{"formula": "Ga8N2AsP3Sb2", "sg": "C2", "xc": "PET-MAD-S 1.6 (machine-learned potential)", "bulk modulus B [GPa]": 82}
{"formula": "Ti2Co5Ag3", "sg": "P3m1", "xc": "PET-OMat-S (machine-learned potential)", "bulk modulus B [GPa]": 128}
{"formula": "Tl2SeI4", "sg": "I4/mmm", "xc": "PBEsol", "bulk modulus B [GPa]": 14}
{"formula": "NbMoAl2", "sg": "P4mm", "xc": "r2SCAN", "bulk modulus B [GPa]": 156}
{"formula": "BeCd3Te3Se", "sg": "R3m", "xc": "r2SCAN", "bulk modulus B [GPa]": 47}
{"formula": "Ti2TaSiGe5", "sg": "C2", "xc": "PET-OMAD-S (machine-learned potential)", "bulk modulus B [GPa]": 135}
{"formula": "La2Pd4P3", "sg": "I-4m2", "xc": "MACE-MPA-0 (machine-learned potential)", "bulk modulus B [GPa]": 110}
{"formula": "La3Al2Ga2", "sg": "Immm", "xc": "r2SCAN", "bulk modulus B [GPa]": 53}
{"formula": "Tl2HfCl4IBr", "sg": "Cm", "xc": "PET-OMat-S (machine-learned potential)", "remark": "doubtful: it relaxed to a cell whose proportions differ from the given one's by over 8%", "bulk modulus B [GPa]": 5}
{"formula": "BaPdO3", "sg": "P63mc", "xc": "r2SCAN", "bulk modulus B [GPa]": 70}
{"formula": "rock-salt CdS", "xc": "HSE06", "bulk modulus B [GPa]": 81, "measured": "CdS (P63mc): bulk modulus 61.5 GPa"}
{"formula": "YSc2Te4", "sg": "C2/m", "xc": "SevenNet-l3i5 (machine-learned potential)", "bulk modulus B [GPa]": 41}
{"formula": "Au5Cu2Ni2", "sg": "Imm2", "xc": "EAM (force field)", "bulk modulus B [GPa]": 142}
{"formula": "Ti8Al3Ga3", "sg": "C2/m", "xc": "SevenNet-0 (machine-learned potential)", "bulk modulus B [GPa]": 117}
{"formula": "Zr6Ru2Li3Zn", "sg": "I4mm", "xc": "r2SCAN", "bulk modulus B [GPa]": 92}
{"formula": "In2AlPSb2", "sg": "I-4m2", "xc": "PBEsol", "bulk modulus B [GPa]": 53}
{"formula": "Al2S2Te", "sg": "C2/m", "xc": "SevenNet-l3i5+D3(BJ) (machine-learned potential)", "bulk modulus B [GPa]": 30}
{"formula": "Ti5Se2S2", "sg": "C2/m", "xc": "PET-OMAD-S (machine-learned potential)", "bulk modulus B [GPa]": 70}
{"formula": "Li5CuO4", "sg": "P-1", "xc": "SevenNet-0 (machine-learned potential)", "bulk modulus B [GPa]": 60}
{"formula": "HgZn4Te5", "sg": "I-4m2", "xc": "PET-MAD-S 1.6+D3(BJ) (machine-learned potential)", "bulk modulus B [GPa]": 48}
{"formula": "BaO3", "sg": "Aea2", "xc": "PBEsol", "bulk modulus B [GPa]": 53}
{"formula": "NbW6Mo5", "sg": "Immm", "xc": "PET-OMAD-S (machine-learned potential)", "bulk modulus B [GPa]": 269}
{"formula": "LaPt4", "sg": "I4/mmm", "xc": "r2SCAN", "bulk modulus B [GPa]": 159}
{"formula": "Cu2ZnHfS4", "sg": "P-42m", "xc": "r2SCAN", "bulk modulus B [GPa]": 80}
{"formula": "SrPb2Te2Se", "sg": "C2/m", "xc": "MACE-MPA-0 (machine-learned potential)", "bulk modulus B [GPa]": 38}
{"formula": "Cu2AlBSe4", "sg": "I-4", "xc": "PET-MAD-S 1.6 (machine-learned potential)", "bulk modulus B [GPa]": 75}
{"formula": "TiTe4", "sg": "P4/mcc", "xc": "PET-OMat-S (machine-learned potential)", "bulk modulus B [GPa]": 30}
{"formula": "PtSi2", "sg": "Fm-3m", "xc": "MACE-MPA-0 (machine-learned potential)", "bulk modulus B [GPa]": 144}
{"formula": "Rh2Pd", "sg": "I4/mmm", "xc": "PET-MAD-S 1.6 (machine-learned potential)", "bulk modulus B [GPa]": 224}
{"formula": "Co8BC3", "sg": "C2/m", "xc": "r2SCAN", "remark": "doubtful: the cells may be in different spin or electronic states, so their differences needn't come from the stated change", "bulk modulus B [GPa]": 223}
{"formula": "Sc8Sn2Se3S3", "sg": "C2/m", "xc": "PBEsol", "bulk modulus B [GPa]": 88}
{"formula": "BaTa2O6", "sg": "C2/m", "xc": "PBEsol", "bulk modulus B [GPa]": 93}